RbBaPuCl6 [P-31c]; r²SCAN+rVV10; magnetization M 0.56 μB per atom
C12H17ClN3O6 [Fdd2]; r²SCAN+rVV10; magnetization M 0.00 μB per atom
CaCuPu2O8 [Cmmm]; r²SCAN+U; magnetization M 0.00 μB per atom
Cr6CoRh5 [Immm]; DFT (r2SCAN); magnetization M 0.00 μB per atom
La4CoNi [P21/m]; DFT (r2SCAN); magnetization M 0.00 μB per atom
Sc6AgTe2 [P-62m]; DFT (r2SCAN); magnetization M 0.06 μB per atom
Sr2MnTiO6 [Pm-3m]; r²SCAN+U; magnetization M 0.15 μB per atom
MnNi12Si3 [P4/mmm]; DFT (r2SCAN); magnetization M 0.44 μB per atom
CuNiSnO4 [Imma]; r²SCAN+U; magnetization M 0.14 μB per atom
Ba2YNpS6 [P21/c]; r²SCAN+rVV10; magnetization M 0.00 μB per atom
KTiVCl6 [C2/c]; r²SCAN+U+rVV10; magnetization M 0.00 μB per atom
Na3CePa2Se6 [C2/m]; r²SCAN+rVV10; magnetization M 0.00 μB per atom
Ni3RhZn [P21/m]; DFT (r2SCAN); magnetization M 0.47 μB per atom
C6H16CoN10O8 [P-1]; r²SCAN+rVV10; magnetization M 0.07 μB per atom
Cs2TlMnBr6 [Fm-3m]; r²SCAN+U+rVV10; magnetization M 0.00 μB per atom
Mn4FeAl5 [P4/mmm]; DFT (r2SCAN); magnetization M 0.00 μB per atom